1. trigonal CdSn2SSe2 in No. 156: PET-OMAD-S (machine-learned potential) shear modulus (Hill average) 21.02 GPa, Young's modulus (Hill average) 56.44 GPa, elastic constant C11 85.62 GPa, elastic constant C12 44.49 GPa, elastic constant C13 49.62 GPa, elastic constant C33 78.13 GPa
2. orthorhombic InGaAlAs3 in No. 43: PET-OMAD-S (machine-learned potential) shear modulus (Hill average) 31.17 GPa, Young's modulus (Hill average) 79.74 GPa, highest zone-centre vibration of the computed cell 342.6 cm⁻¹, energy relative to the Cm order 2.972 meV/atom